Computed values

Task: estimate the r2SCAN+D3(BJ) result for a 2D form of SnI2O6F2 in P21 (1L).
Answer: electron affinity 3.50 eV

Q: What does HSE give for a (001) slab of wolframite-type gallium orthotantalate (film thickness 9.9 Å)?
A: The electron affinity is 3.43 eV.

Q: What does HSEsol give for a (100) slab of KCsS in P4/nmm (film thickness 10.1 Å)?
A: The electron affinity is 0.95 eV.

Q: What does GGA-PBEsol give for the (110) surface of FrK2As in Fm-3m (5.9 Å film)?
A: The electron affinity is 1.97 eV.

Q: What does r²SCAN give for a (100) slab of KHBr2 in I4/mcm (film thickness 7.3 Å)?
A: The electron affinity is 1.73 eV.

Task: estimate the HSE result for a slab model of the (001) surface of HfCdF6 (roughly 8 Å in thickness, outermost F sites occupied by Br).
Answer: electron affinity 4.01 eV

Task: estimate the GGA-PBEsol result for a (101) slab of calcium dichloride in P42/mnm (film thickness 6.9 Å).
Answer: electron affinity 2.26 eV

Q: What does r2SCAN+D4 give for a (010) slab of Hg3S2Se in Cmc21 (film thickness 10.9 Å)?
A: The electron affinity is 4.91 eV.

Q: What does DFT-LDA give for a sheet of SrGe2As2 in R-3m (2 layers)?
A: The electron affinity is 4.09 eV.

Task: estimate the HSE result for a (010) slab of HgCd4S4Te in Cm (film thickness 6.3 Å).
Answer: electron affinity 3.78 eV

Q: What does TASK give for a (100) slab of CdMgSSe in Pmn21 (film thickness 10.4 Å)?
A: The electron affinity is 2.65 eV.

Task: estimate the r²SCAN result for a (11-20) slab of Cd3Mg2Se3Te2 in R3m (film thickness 6.6 Å).
Answer: electron affinity 3.63 eV

Q: What does GGA-PBEsol give for a slab model of the (110) surface of Fr2Se (roughly 15 angstroms thick)?
A: The electron affinity is 1.94 eV.

Task: estimate the GGA-PBEsol result for the (100) surface of SrRuPF in P4/nmm (4.0 Å film).
Answer: electron affinity 4.00 eV

Task: estimate the HSE result for a (110) slab of AgLaCaTe3 in P21/m (film thickness 7.7 Å).
Answer: electron affinity 3.10 eV

Q: What does GGA-PBEsol give for a (11-20) slab of KGeVCl6 in P312 (film thickness 13.0 Å)?
A: The electron affinity is 5.04 eV.